Within DFT-r2SCAN, V2GeC MAX phase is found to have a lowest optical phonon at the zone centre (negative if imaginary) of 119.5 cm⁻¹.
K2LiSb in F-43m was studied in DD-RSH-CAM, where its computed band gap equals 1.7 eV.
Within DFT-r2SCAN, half-Heusler ZrPdSn ((111) biaxial strain, ε = +1%) (remark: without LO-TO splitting) is found to have a top optical phonon of 195 cm⁻¹.
Within DFT-r2SCAN, Sr2PtSe in P4/mmm (remark: doubtful: two programs disagree under PBEsol) is found to have an energy of formation of -1.5 eV per atom.
Within DFT-HSE06, GeSi4 in C2/m is found to have a computed smallest direct gap of 1.522 eV.
Within r²SCAN+D3(BJ)-ATM+SOC, BaMg3La2 in P4/mmm (under uniaxial strain of -4.5% in the [110] direction) is found to have a volume of 33 Å³ per atom.
Gd3GaO6 in R3 was studied in MACE-MPA-0 (machine-learned potential), where its shear modulus (Hill average) equals 47.05 GPa, its Young's modulus (Hill average) equals 125.6 GPa, its highest zone-centre vibration of the computed cell equals 568.6 cm⁻¹, its energy of mixing from Ga2O3 and Gd2O3 in the R-3c structure equals 60.69 meV/atom, its Poisson's ratio (Hill average) equals 0.335 and its longitudinal speed of sound in a polycrystal equals 4.992 km/s.
Within vdW-DF-C09, NaTaN2 in I-42d is found to have a computed smallest direct gap of 2.838 eV.
MoSi5C6 in P3m1 was studied in GFN1-xTB (tight binding), where its elastic constant C33 equals 354.0 GPa, its elastic constant C44 equals 89.75 GPa, its Poisson's ratio (Hill average) equals 0.244, its longitudinal speed of sound in a polycrystal equals 9.446 km/s, its transverse speed of sound in a polycrystal equals 5.495 km/s and its elastic Debye temperature equals 798.4 K.
In7NSb6 in R3m was studied in DFT-PBEsol, where its volume equals 32 Å³ per atom.
MgCdPbSiPAs3 in P1 was studied in LAK, where its hole mass (harmonic mean over directions) equals 0.162 m_e.
antiperovskite La3InO in Pm-3m was studied in DFT (LDA), where its Poisson's ratio (Hill average) equals 0.277, its longitudinal speed of sound in a polycrystal equals 4.251 km/s, its transverse speed of sound in a polycrystal equals 2.362 km/s and its elastic Debye temperature equals 269.7 K.